Formula, Space group, Case, Functional, Remark, Result
substitutional N on the O site near the interface of Al2O3 on GaN(0001), -, "1.1 Å inside the a-Al2O3 layer, measured from interface 2 with the N-face (000-1) of GaN, site bonded to 3 Al atoms", DFT (r2SCAN), one site in one model; the same calculation in HSE06 missed its lab check, thermodynamic charge transition level ε(0/-1) referenced to the GaN valence band maximum 1.41 eV
regular Si atom (as a self-trapping site) near the interface of SiO2 on the polar faces of 4H-SiC (model 3), -, "2.6 Å into the amorphous SiO2 from interface 1, the Si face, (0001), of 4H-SiC against SiO2, at a site bonded to 4 O, Fermi level at the VBM of 4H-SiC", DFT (r2SCAN), one site in one model; not checked against measurements, "formation energy from the neutral site as built, charge 0 0.00 eV"
polar orthorhombic (Pca21) HfO2 with Ba on 6.25% of the cation sites and W on 6.25% of the cation sites, -, "stress-free, one quasi-random Hf28Ba2W2O64 cell", hybrid DFT (HSE06), "not checked against measurements; uncertain, as one strain is very soft", "B_VRH 126 GPa; Hill shear modulus, GH 75 GPa"
substitutional Pt at the Mo site 1.7 Å below the Si-terminated (10-11) surface of hexagonal MoSi2, -, -, BEEF-vdW on rescaled rev-vdW-DF2 geometries, the same calculation in rev-vdW-DF2 missed its lab check on pure metals, "substitutional formation energy E_form (Pt supplied by solid platinum, Mo removed to solid molybdenum) 0.50 eV; energy of segregation from the corresponding site 4.6 Å deep to this site (negative if favorable) -0.84 eV"
beta-Si3N4, P63/m, "Tc on Si's site, charge +2, spin 1/2, about Cs symmetry, nucleus: Tc with 4 N at 1.82 to 1.85 Å, part of the defect and with the most spin", PBEsol on HSE06 geometries, -, spin density integrated over the atom's Voronoi cell 0.598 electrons
Si2N2O, Cmc21, "Al on Si's site next to B on Si's site, in its lowest form at each charge", hybrid DFT (HSE06), not checked against measurements, "ΔV_rel (q = -1, EF = EV) -0.4 Å3; relaxation volume of the defect with charge -1, electron chemical potential at the CBM -9.7 Å3"
"Ca-Ge co-doped h-BN-like AlN (16.7% Ca, 16.7% Ge of cation sites), constrained to be planar", -, "unstressed, disorder represented by a single Al32Ca8Ge8N48 quasirandom cell", r²SCAN+rVV10, not checked against measurements, ΔE relative to wurtzite 298.2 meV per formula unit
gas-phase formation of TaH2F3 and HF from TaHF4 and H2 by protonolysis, -, -, ωB97X-D3(BJ), -, "reacting Ta-F bond length in reactant 1 1.85 Å; Mayer bond index for the Ta-F bond that reacts in the first reactant 1.06; Hirshfeld partial charge on the Ta atom of the first reactant 0.94 e; r_H–H (reacting bond, reactant 2) 0.76 Å; Mayer bond order of the reactive hydrogen–hydrogen bond in reactant 2 1.00"